DFT results

Compound, Symmetry, Method, 400–700 nm absorption cross section per volume of a sphere in water in the small-particle limit [μm²/μm³], 700–1350 nm absorption cross section per volume of a sphere in water in the small-particle limit [μm²/μm³]
Pd5Pt6Zn, Immm, r2SCAN, 13, 2.4
La4Bi4O3S8F, #121, r2SCAN+rVV10, 11, 8.3
Sb5Se8, #216, r2SCAN+rVV10, 6.8, 2.9
VNiRh2, #123, r2SCAN, 6.7, 1.9
Au2Zn3Ga, #26, r2SCAN, 10, 2.3
SrLa3Zn4, #123, r2SCAN, 23, 5.7
SrCu6P2, #123, r2SCAN, 22, 8.8
CaScZn4, #47, r2SCAN, 26, 5.5
Nb3Ru5, #65, r2SCAN, 6.5, 3.2
Zr4TaIn3, I4/mmm, r2SCAN, 12, 3.4
La2PdAg3Sn4, P-4m2, r2SCAN, 19, 6.6
Mg4IrZn, #140, r2SCAN, 23, 4.5